DFT results

HSE06 (relaxed in HSE06) gives a molecule of O2 occupying an interstice of the amorphous Ga2O3 network (remark: a learned potential made the glass; not checked against measurements, and a related check on crystals missed) a standard deviation over sites beside voids of the transition level (0/-2) of 0.26 eV, a standard deviation over sites beside voids of the transition level (0/-1) of 0.43 eV and a standard deviation over sites beside voids of the transition level (-1/-2) of 0.38 eV.
HSE06 predicts that the molecular O2 interstitial defect in amorphous InGaO (In/Ga = 1/2) (remark: a learned potential made the glass; not checked against measurements, and a related check on crystals missed) has a standard deviation over sites beside voids of the transition level (0/-2) of 0.22 eV, a standard deviation over sites beside voids of the transition level (0/-1) of 0.34 eV and a standard deviation over sites beside voids of the transition level (-1/-2) of 0.18 eV.